Simulation summary

Compound; Space group; System; Method; Remark; Substitution energy E_sub [eV]
Sc6SnSe5; C2/m, monoclinic; Ta-on-Sc substitution (TaSc) (site 1 of 2), 1 in 24; PBEsol; -; 3.49
cubic CaSiO3 perovskite; Pm-3m; V substituting for Si, 1 in 8; PBEsol; -; 1.18
Ta2Ru3Pd3; Pmmm; Ag substituting for Pd (next to 2 Pd, 6 Ru and 4 Ta), 1 in 12; r²SCAN; -; 1.32
Ba3La4O9; R3; Br substituting for O (site 3 of 3), 1 in 18; r²SCAN; -; 2.87
TaAs; I4_1md, tetragonal; Ca-on-Ta substitution (CaTa), 1 in 18; r²SCAN+D3(BJ)-ATM+SOC; doubtful: it includes the strain energy of another functional's geometry; 1.08
TiWMo2Co12; P-6m2, hexagonal; Pb-on-Mo substitution (PbMo), 1 in 6; optB88-vdW; doubtful: it includes the strain energy of another functional's geometry; 2.69
L12 NbRu3; -; Ta-on-Nb substitution (TaNb), 1 in 8; HSE06; -; -0.24
CaIrGa4; Pmma, orthorhombic; Hg-on-Ga substitution (HgGa) (next to 2 Ca, 8 Ga and 2 Ir), 1 in 16; HSE06; -; 0.64